Computed values

| crystal | space group | theory | result |
|---|---|---|---|
| Au1 Ba1 Cu1 P1 | P4/nmm, #129 | DFT-r2SCAN | ⟨V_Bader⟩(Ba) 25.9 Å³; ⟨V_Bader⟩(Cu) 12.6 Å³; ⟨V_Bader⟩(Au) 26.9 Å³; ⟨V_Bader⟩(P) 24.1 Å³ |
| Ga2 La1 Mg3 | C2/m, #12 | DFT-r2SCAN | width of the hyperbolic region 0.00 eV; average interband ε₂ between 800 and 2500 nm 38 |
| C14H10N2O6V | P-1 | r²SCAN+rVV10 | on-site magnetic moment m_V 0.66 μ_B |
| Cl9 Cu1 Mg2 Rb3 | C2/m, #12 | r²SCAN+rVV10 | electron effective mass m* 4.60 m0 |
| Ag2 Si1 Te4 | I-42m, #121 | DFT-HSE06 | calculated bandgap 0.0 eV |
| C4H7NO6P2S2 | P-1, #2 | r²SCAN+rVV10 shifted to the HSE06 gap | n(589 nm) at 20° from the a axis 1.66; n (λ = 589 nm, E at 47° to c) 1.84; refractive index n at 23° from [010] (λ = 589 nm) 1.99 |
| Al2 Mn1 Ti1 | Cmcm, #63 | DFT-r2SCAN | minimum Mn–Al interatomic distance 2.48 Å; minimum Ti–Mn interatomic distance 2.71 Å |
| F6 In2 Zr1 | P-3m1, #164 | r²SCAN+rVV10 shifted to the HSE06 gap | long-wavelength refractive index 1.98; ion-clamped dielectric constant 3.90; n(589 nm) 2.25; static electronic birefringence 0.441; birefringence (λ = 589 nm) 0.777; absorption threshold for vertical transitions at α = 1 μm⁻¹ 2.56 eV |